DFT results

Task: estimate the r²SCAN result for Zr on Y's site in cubic Y2O3 [Ia-3] (charge -1, on the Y site with 6 O at 2.25 to 2.33 Å) (remark: such values missed their lab check, which had only other elements).
Answer: initial-state Y 3d binding-energy shift from the perfect crystal (one atom 3.5 Å from the defect's centre, the 3rd highest in value of 3 sorts there) -0.44 eV, initial-state Y 3d binding-energy shift from the perfect crystal (one atom 3.5 Å from the defect's centre, the 2nd highest in value of 3 sorts there) -0.28 eV, initial-state Y 3d binding-energy shift from the perfect crystal (mean over 3 atoms 3.5 Å from the defect's centre, the highest in value of 3 sorts there) -0.17 eV, initial-state Y 3d binding-energy shift from the perfect crystal (mean over 2 atoms 3.6 Å from the defect's centre) -0.37 eV, initial-state Y 3d binding-energy shift from the perfect crystal (one atom 3.7 Å from the defect's centre) -0.20 eV and initial-state Y 3d binding-energy shift from the perfect crystal (one atom 3.8 Å from the defect's centre) -0.18 eV